Computed values

At the r²SCAN level, cubic Ba₂AuP in Fm3̄m, No. 225 shows a density ρ of 6.82 g/cm3, an energy above the lowest-energy combination of other phases of 41 meV/atom and a cohesive energy of 3.78 eV/atom.
At the r2SCAN+U level, NaMnZr2F11 in C2/m shows a density ρ of 3.53 g/cm3 and an energy above the lowest-energy combination of other phases of -5 meV/atom.
According to r2SCAN+U, trigonal LiCuCr₂O₄ in P3̄m1, No. 164 has a density ρ of 5.06 g/cm3 and an energy above the lowest-energy combination of other phases of 2 meV/atom.
At the r²SCAN level, cubic WOs in Pm3̄m, No. 221 (spin polarisation off) shows a density ρ of 20.50 g/cm3, a cohesive energy of 7.60 eV/atom and a total DOS at the Fermi energy of 1.34 per eV per atom.